Calculated properties

Pd2US4 in C2/c | DFT (r2SCAN) | largest spin moment on one atom: 1.964 μB
V2Ga2O7 in C2/m | hybrid DFT (HSE06) | largest spin moment on one atom: 1.106 μB
CoVO4 in Cmcm, (110) surface, 13.5 Å film | DFT (r2SCAN) | largest spin moment on one atom: 2.984 μB
BiMnO4 in I4_1/amd, (110) surface, 5.1 Å film | HISS | largest spin moment on one atom: 1.649 μB